Simulation summary

Sc2Ni2Rh4P (space group I4/mmm, No. 139)
functional: r2SCAN
mean atoms-in-molecules (AIM) charge on Sc: 1.65 e
mean atoms-in-molecules (AIM) charge on Ni: -0.19 e
mean atoms-in-molecules (AIM) charge on Rh: -0.73 e
mean atoms-in-molecules (AIM) charge on P: 0.00 e

Sc3Ru2Ir (space group P4/mmm)
functional: r2SCAN
mean atoms-in-molecules (AIM) charge on Sc: 1.53 e
mean atoms-in-molecules (AIM) charge on Ru: -1.46 e
mean atoms-in-molecules (AIM) charge on Ir: -1.66 e

NaCuMgS2 (space group P2/c, No. 13)
functional: r2SCAN
mean atoms-in-molecules (AIM) charge on Na: 0.88 e
mean atoms-in-molecules (AIM) charge on Cu: 0.21 e
mean atoms-in-molecules (AIM) charge on Mg: 1.67 e
mean atoms-in-molecules (AIM) charge on S: -1.38 e

C19H14N2 (space group P-1)
functional: r2SCAN+rVV10
mean atoms-in-molecules (AIM) charge on C: 0.09 e
mean atoms-in-molecules (AIM) charge on H: 0.06 e
mean atoms-in-molecules (AIM) charge on N: -1.29 e

K6IBr3Cl2 (space group C2/m, No. 12)
functional: r2SCAN+rVV10
mean atoms-in-molecules (AIM) charge on K: 0.84 e
mean atoms-in-molecules (AIM) charge on I: -0.80 e
mean atoms-in-molecules (AIM) charge on Br: -0.84 e
mean atoms-in-molecules (AIM) charge on Cl: -0.86 e

CoRh2Pt6 (space group C2/m, No. 12)
functional: r2SCAN
mean atoms-in-molecules (AIM) charge on Co: 0.66 e
mean atoms-in-molecules (AIM) charge on Rh: 0.13 e
mean atoms-in-molecules (AIM) charge on Pt: -0.15 e

Co21Ge2B6 (space group Fm-3m)
functional: r2SCAN
mean atoms-in-molecules (AIM) charge on Co: 0.10 e
mean atoms-in-molecules (AIM) charge on Ge: 0.28 e
mean atoms-in-molecules (AIM) charge on B: -0.45 e

Rb2Sc2TiS6 (space group C2/m, No. 12)
functional: r2SCAN+rVV10
mean atoms-in-molecules (AIM) charge on Rb: 0.82 e
mean atoms-in-molecules (AIM) charge on Sc: 1.87 e
mean atoms-in-molecules (AIM) charge on Ti: 1.93 e
mean atoms-in-molecules (AIM) charge on S: -1.22 e

HfOsAs (space group P-62m, No. 189)
functional: r2SCAN
mean atoms-in-molecules (AIM) charge on Hf: 1.68 e
mean atoms-in-molecules (AIM) charge on Os: -0.82 e
mean atoms-in-molecules (AIM) charge on As: -0.85 e

KGd(CO3)F2 (space group Fddd)
functional: r2SCAN
mean atoms-in-molecules (AIM) charge on K: 0.89 e
mean atoms-in-molecules (AIM) charge on Gd: 2.32 e
mean atoms-in-molecules (AIM) charge on C: 2.37 e
mean atoms-in-molecules (AIM) charge on O: -1.32 e
mean atoms-in-molecules (AIM) charge on F: -0.81 e

Hf2TiNi3PdAs4 (space group Pm, No. 6)
functional: r2SCAN
mean atoms-in-molecules (AIM) charge on Hf: 1.71 e
mean atoms-in-molecules (AIM) charge on Ti: 1.40 e
mean atoms-in-molecules (AIM) charge on Ni: -0.16 e
mean atoms-in-molecules (AIM) charge on Pd: -0.49 e
mean atoms-in-molecules (AIM) charge on As: -0.96 e

BiCuIrO5 (space group P-1, No. 2)
functional: r2SCAN+U
mean atoms-in-molecules (AIM) charge on Bi: 2.02 e
mean atoms-in-molecules (AIM) charge on Cu: 1.20 e
mean atoms-in-molecules (AIM) charge on Ir: 1.97 e
mean atoms-in-molecules (AIM) charge on O: -1.04 e

Mg4InGa2 (space group R-3m, No. 166)
functional: r2SCAN
mean atoms-in-molecules (AIM) charge on Mg: 1.47 e
mean atoms-in-molecules (AIM) charge on In: -1.10 e
mean atoms-in-molecules (AIM) charge on Ga: -2.38 e

SrCu2InS4 (space group I-42m)
functional: r2SCAN
mean atoms-in-molecules (AIM) charge on Sr: 1.56 e
mean atoms-in-molecules (AIM) charge on Cu: 0.60 e
mean atoms-in-molecules (AIM) charge on In: 1.33 e
mean atoms-in-molecules (AIM) charge on S: -1.02 e

K2TlAs (space group Pbcm)
functional: r2SCAN+rVV10
mean atoms-in-molecules (AIM) charge on K: 0.74 e
mean atoms-in-molecules (AIM) charge on Tl: -0.17 e
mean atoms-in-molecules (AIM) charge on As: -1.32 e

BaAuScTe3 (space group Pnma, No. 62)
functional: r2SCAN+rVV10
mean atoms-in-molecules (AIM) charge on Ba: 1.39 e
mean atoms-in-molecules (AIM) charge on Au: -0.32 e
mean atoms-in-molecules (AIM) charge on Sc: 1.70 e
mean atoms-in-molecules (AIM) charge on Te: -0.92 e

RbAgSnTe3 (space group P21/m, No. 11)
functional: r2SCAN+rVV10
mean atoms-in-molecules (AIM) charge on Rb: 0.79 e
mean atoms-in-molecules (AIM) charge on Ag: 0.08 e
mean atoms-in-molecules (AIM) charge on Sn: 0.92 e
mean atoms-in-molecules (AIM) charge on Te: -0.60 e

Sc3RhC4 (space group Immm, No. 71)
functional: r2SCAN
mean atoms-in-molecules (AIM) charge on Sc: 1.69 e
mean atoms-in-molecules (AIM) charge on Rh: -0.23 e
mean atoms-in-molecules (AIM) charge on C: -1.21 e

Sr2Sb3 (space group P21/c, No. 14)
functional: r2SCAN+rVV10
mean atoms-in-molecules (AIM) charge on Sr: 1.40 e
mean atoms-in-molecules (AIM) charge on Sb: -0.93 e

ordered K0.5Li0.5AgCl2 (space group I222, No. 23)
functional: r2SCAN+rVV10
mean atoms-in-molecules (AIM) charge on K: 0.86 e
mean atoms-in-molecules (AIM) charge on Li: 0.90 e
mean atoms-in-molecules (AIM) charge on Ag: 0.55 e
mean atoms-in-molecules (AIM) charge on Cl: -0.72 e

Hf4GePN2 (space group P-6m2, No. 187)
functional: r2SCAN
mean atoms-in-molecules (AIM) charge on Hf: 1.73 e
mean atoms-in-molecules (AIM) charge on Ge: -1.27 e
mean atoms-in-molecules (AIM) charge on P: -1.65 e
mean atoms-in-molecules (AIM) charge on N: -2.01 e

Zr4Pd3Pt (space group Pm, No. 6)
functional: r2SCAN
mean atoms-in-molecules (AIM) charge on Zr: 1.65 e
mean atoms-in-molecules (AIM) charge on Pd: -1.53 e
mean atoms-in-molecules (AIM) charge on Pt: -2.00 e

La2PdGa7 (space group P-4m2, No. 115)
functional: r2SCAN
mean atoms-in-molecules (AIM) charge on La: 1.48 e
mean atoms-in-molecules (AIM) charge on Pd: -0.90 e
mean atoms-in-molecules (AIM) charge on Ga: -0.29 e

Ag7RhF12 (space group R-3)
functional: r2SCAN
mean atoms-in-molecules (AIM) charge on Ag: 0.89 e
mean atoms-in-molecules (AIM) charge on Rh: 1.77 e
mean atoms-in-molecules (AIM) charge on F: -0.67 e

TlCaBiF6 (space group P-31c)
functional: r2SCAN
mean atoms-in-molecules (AIM) charge on Tl: 0.91 e
mean atoms-in-molecules (AIM) charge on Ca: 1.68 e
mean atoms-in-molecules (AIM) charge on Bi: 2.23 e
mean atoms-in-molecules (AIM) charge on F: -0.80 e

InSn3Se6 (space group P21/m)
functional: r2SCAN+rVV10
mean atoms-in-molecules (AIM) charge on In: 1.11 e
mean atoms-in-molecules (AIM) charge on Sn: 1.09 e
mean atoms-in-molecules (AIM) charge on Se: -0.73 e

ZrTi2O6 (space group P1)
functional: r2SCAN
mean atoms-in-molecules (AIM) charge on Zr: 2.70 e
mean atoms-in-molecules (AIM) charge on Ti: 2.37 e
mean atoms-in-molecules (AIM) charge on O: -1.24 e

Cr2Pd8As (space group Immm, No. 71)
functional: r2SCAN
mean atoms-in-molecules (AIM) charge on Cr: 0.99 e
mean atoms-in-molecules (AIM) charge on Pd: -0.28 e
mean atoms-in-molecules (AIM) charge on As: 0.29 e

Ce3Ru4Ge13 (space group P42mc)
functional: r2SCAN
mean atoms-in-molecules (AIM) charge on Ce: 1.50 e
mean atoms-in-molecules (AIM) charge on Ru: -0.67 e
mean atoms-in-molecules (AIM) charge on Ge: -0.14 e

ordered Cs0.5Na0.5AlI4 (space group P-3, No. 147)
functional: r2SCAN+rVV10
mean atoms-in-molecules (AIM) charge on Cs: 0.86 e
mean atoms-in-molecules (AIM) charge on Na: 0.86 e
mean atoms-in-molecules (AIM) charge on Al: 2.19 e
mean atoms-in-molecules (AIM) charge on I: -0.76 e

Ca2NiPd4Ge3 (space group P-4m2)
functional: r2SCAN
mean atoms-in-molecules (AIM) charge on Ca: 1.43 e
mean atoms-in-molecules (AIM) charge on Ni: -0.04 e
mean atoms-in-molecules (AIM) charge on Pd: -0.70 e
mean atoms-in-molecules (AIM) charge on Ge: -0.01 e

Ca3Cu6Ga5 (space group Immm, No. 71)
functional: r2SCAN
mean atoms-in-molecules (AIM) charge on Ca: 1.36 e
mean atoms-in-molecules (AIM) charge on Cu: -0.42 e
mean atoms-in-molecules (AIM) charge on Ga: -0.31 e